First-principles data

formula & space group & system & theory & remark & result \\
\hline
W$_{4}$Mo$_{3}$CrC$_{8}$ & Amm2 & neutral Va$_{Mo}$ center (site 2 of 3), relative to the pure elements, supercell of 32 atoms & HSE06 & doubtful: it includes the strain energy of another functional's geometry & formation energy 6.95 eV \\
Ti$_{10}$Ga$_{6}$C & P$\bar{3}$1m & Ge$_{Ga}$ center, 1-in-18 replacement & HSE06 & - & substitution energy -0.82 eV \\
Ga$_{4}$N$_{3}$P & - & (11$\bar{2}$0) thin film, slab thickness of about 8 Å, indexed in the ordered cell, P atoms nearest the surface replaced with Sb & HSE12 & - & calculated smallest direct gap 1.496 eV \\
Mo$_{2}$Ru$_{5}$ & R$\bar{3}$m & - & PET-OMat-S (machine-learned potential) & - & formation energy 0.13 eV per atom \\
TaNi$_{14}$Zn & P4/mmm & neutral Zn$_{Ni}$ center (site 5 of 5), relative to the pure elements, supercell of 32 atoms & r²SCAN & - & formation energy -0.19 eV \\
platinum(II) sulfide (PtS) & P4$_{2}$/m & W$_{Pt}$ center (site 3 of 3), 1-in-16 replacement & SCAN+rVV10 & doubtful: it includes the strain energy of another functional's geometry & substitution energy 2.75 eV \\
Rb4BeP2 & - & (11-20) film, about 9 Å thick (on the ordered crystal's own axes) & HSE06 & - & calculated smallest direct gap 0.783 eV \\
CsRb$_{2}$Au$_{3}$As$_{2}$ & R$\bar{3}$m & neutral Va$_{As}$ center, supercell of 32 atoms & DD-RSH-CAM & - & largest spin moment on one atom 0.017 μB \\
Y$_{5}$Rh$_{2}$O$_{12}$ & C2/m & - & optPBE-vdW & - & density of states within about 0.4 eV of the Fermi level 0.392 states/eV per atom; spin polarisation near the Fermi level -26.15 %; largest spin moment on one atom 0.777 μB \\
Ca$_{3}$Ga$_{2}$Ge$_{4}$ & C2/m & As$_{Ge}$ center (next to 1 Ga and 2 Ge), 1-in-12 replacement & HSE06 & - & density of states within about 0.4 eV of the Fermi level 0.192 states/eV per atom \\
LaPd$_{2}$Au(001) & Pmma & d$_{slab}$ = 20.5 Å & r²SCAN & - & density of states within about 0.2 eV of the Fermi level 0.348 states/eV per atom \\
K$_{4}$H$_{3}$Cl & Cmmm & S$_{Cl}$ center, 1-in-8 replacement & HSE06 & - & lattice constant a 8.393 Å; lattice constant b 11.84 Å; lattice constant c 4.153 Å; mean distance from the doped site to its 6 nearest neighbours 3.110 Å; change in volume per atom 0.357 % \\